DFT results

AsS<sub>2</sub>SeSn<sub>4</sub> [P2/m, no. 10]
functional: OFR2
DOS near E<sub>F</sub> (about ±0.4 eV): 0.372 states/eV per atom

Pt<sub>4</sub>Se<sub>10</sub>Ti [P-3m1, no. 164], Se<sub>Pt</sub>[0] (site 2 of 2), 45-atom supercell
functional: HSE06+D3(BJ)
DOS near E<sub>F</sub> (about ±0.4 eV): 0.124 states/eV per atom

MoRu4Ni3 [Pmm2]
functional: AM05
DOS near E<sub>F</sub> (about ±0.4 eV): 1.162 states/eV per atom

Sb3AsTe3 [C2/m]
functional: r²SCAN+D3(BJ)
DOS near E<sub>F</sub> (about ±0.4 eV): 0.151 states/eV per atom

PPd<sub>2</sub> [P31m, no. 157], V<sub>P</sub>[0] (site 2 of 2), 27-atom supercell
functional: AM05
DOS near E<sub>F</sub> (about ±0.4 eV): 0.347 states/eV per atom

TiWPt2Si4 [P4/mmm]
functional: PBEsol
DOS near E<sub>F</sub> (about ±0.4 eV): 0.492 states/eV per atom

HfO<sub>4</sub>V [I4<sub>1</sub>md, no. 109]
functional: LDA
DOS near E<sub>F</sub> (about ±0.4 eV): 0.397 states/eV per atom
spin polarization near E<sub>F</sub>: 82.66 %
largest single-site spin moment (m<sub>max</sub>): 0.776 μB

Mo<sub>4</sub>Si<sub>10</sub>V [I4/mmm, no. 139], Sb<sub>Si</sub> (site 5 of 5), dopant: Sb, 10%
functional: TM
DOS near E<sub>F</sub> (about ±0.4 eV): 0.192 states/eV per atom